Q: What does rSCAN give for the (010) face of sodium sulfate-V (4.9 Å film) (remark: doubtful: it includes the strain energy of another functional's geometry)?
A: The surface formation energy is 0.4 J/m^2.

Q: What does r2SCAN give for a neutral Cd vacancy (next to 2 S and 2 Se) in Cd3ZnS2Se2 (space group P1) (32-atom cell) (remark: doubtful: the moment doesn't fit the electron count, so bands are partly filled on this k-mesh)?
A: The cell spin magnetic moment is 1.181 μB and the max. atomic spin moment m_s is 0.191 μB.

Task: estimate the LDA result for aluminum-site cadmium (Cd_{Al}) in aluminum nitride (AlN) (1 in 18).
Answer: cell spin magnetic moment 0.969 μB and max. atomic spin moment m_s 0.061 μB

Task: estimate the PET-OMat-S (machine-learned potential) result for arsenic-site tellurium (Te_{As}) in orthorhombic B3P2As (space group Imm2) (1 in 5).
Answer: substitutional energy 1.9 eV

Q: What does PBE+D3 give for the (110) surface of double perovskite Cs2AgInF6 (space group Fm-3m) (12.7 Å film)?
A: The electron affinity is 3.5 eV.

Q: What does HSE06@PBE give for Zn2SnGeN4 (space group Pc)?
A: The computed E_g is 2.2 eV.

Q: What does optB88-vdW give for the (110) surface of thortveitite-type In2Ge2O7 (space group C2/m) (16.0 Å film)?
A: The electron affinity is 6.3 eV.

Task: estimate the PBEsol result for a neutral oxygen monovacancy (V_{O}) (site 2 of 3) in monoclinic Mg2ZnO3 (space group Cc) (36-atom cell).
Answer: mean outward relaxation of the nearest neighbours around the defect -0.056 Å and maximum atomic displacement in the host lattice 0.278 Å

Q: What does rVV10 give for Bi3SbSeTe5 (space group Cm)?
A: The average volume per atom is 35 Å^3/atom.

Q: What does revTPSS give for rhombohedral GeBi2Se2Te2 (space group R3m)?
A: The computed E_g^dir is 0.528 eV.

Q: What does PBE give for nickel-site palladium (Pd_{Ni}) (site 2 of 5) in monoclinic Pt3Ni5Si8 (space group Pm) (10% Pd)?
A: The electronic DOS in a window of about ±0.4 eV centered on the Fermi energy is 0.301 states/eV per atom.

Q: What does PBE give for the (100) face of monoclinic ordered Sc0.8Al0.2N (space group C2/m) (9.1 Å film)?
A: The computed E_g is 0.0 eV.

Task: estimate the r2SCAN result for a neutral Nb vacancy in TaNbN (space group P31m) (27-atom cell, from the pure elements).
Answer: formation energy E_f 2.9 eV

Q: What does LDA give for trigonal Al2NP (space group P3m1)?
A: The average volume per atom is 15 Å^3/atom.

Q: What does Stillinger-Weber (force field) give for Zn10S6Te3Se (space group P1)?
A: The Hill shear modulus is 34.48 GPa, the VRH Young's modulus is 91.11 GPa, the ω_max(Γ) of the simulation cell is 441.0 1/cm and the Zn5S3Se2–Zn5S3Te2 mixing energy (C2 endmembers as reference) is 4.297 meV/atom.

Task: estimate the PBE result for the (001) surface of SrSi2 (space group P4132) (9.8 Å film).
Answer: workfunction 3.6 eV

Task: estimate the PBEsol result for Ag substituting for Ni in CaNiZnP2 (space group I-4m2) (1 in 5).
Answer: substitutional energy 1.1 eV

Task: estimate the PET-MAD-S 1.6 (machine-learned potential) result for cubic ordered GeTe0.75S0.25 (space group Pm-3m).
Answer: bulk elastic modulus 55 GPa

Task: estimate the optB88-vdW result for monoclinic W2ZrMoTe8 (space group Pm).
Answer: electronic DOS in a window of about ±0.4 eV centered on the Fermi energy 0.421 states/eV per atom

Q: What does MACE-MPA-0 (machine-learned potential) give for the (100) face of monoclinic ordered TiSi0.5Ge0.5 (space group C2/m) (8.7 Å film)?
A: The surface formation energy is 1.0 J/m^2.

Q: What does r2SCAN give for the (100) surface of HfCoNiSi2 (space group I-4m2) (5.6 Å film)?
A: The net magnetization is 0.3 μB/atom.

Task: estimate the PBEsol result for MnCo3 (space group R-3m).
Answer: average volume per atom 11 Å^3/atom

Task: estimate the WC result for the (0001) face of rhombohedral Ti3N2 (space group R-3c) (4.8 Å film) (remark: doubtful: it includes the strain energy of another functional's geometry).
Answer: surface formation energy 3.1 J/m^2

Q: What does LDA give for a neutral S interstitial in Mg2SSe (space group P-4m2) (32-atom cell)?
A: The computed widest band gap in the vicinity of the Fermi level is 2.256 eV and the computed energy of the lowest unoccupied state relative to the highest occupied state is 2.256 eV.